Calculated properties

| Crystal | Symmetry | Case | Functional | Remark | Result |
|---|---|---|---|---|---|
| GaScO3 | P3m1, #156 | - | PBE+D3(BJ) | - | electron effective mass 0.32 m_e |
| HfVS4 | - | 2D sheet, +1.6% in-plane uniaxial strain perpendicular to the shortest lattice vector | SevenNet-l3i5 (machine-learned potential) | - | energy relative to the unstrained cell 1.350 meV/atom; uniaxial stress, positive in tension 0.792 N/m |
| NbHf2C2N | P3m1, #156 | - | MACE-MPA-0 (machine-learned potential) | without LO-TO splitting | highest zone-center phonon 592 cm-1 |
| GdFeCo3B | P6/mmm, #191 | - | PBE+U | - | volume 13 Å³/atom |
| ordered Sn0.125Si0.875 | Amm2, #38 | - | DFT (r2SCAN) | - | lowest optical phonon at the zone centre (negative if imaginary) 69.53 cm⁻¹ |
| Ca2MgH4Bi2O10 | P-1, #2 | - | MACE-MPA-0 (machine-learned potential) | - | formation energy -1.7 eV/atom |
| Ti2Si3C5 | P3m1, #156 | pressure: 2 GPa | DFT (r2SCAN) | - | lattice constant a 3.161 Å; lattice constant c 13.09 Å; density 3.521 g/cm³; mean distance to the nearest neighbour 1.910 Å; shortest distance from Ti to its first shell of neighbours 1.973 Å; longest distance from Ti to its first shell of neighbours 2.084 Å |
| Sb6STe8 | - | 2D sheet, in-plane ε_xx = ε_yy = +1.6% | AM05 | - | energy relative to the unstrained cell 3.872 meV/atom; mean in-plane stress, positive in tension 1.178 N/m |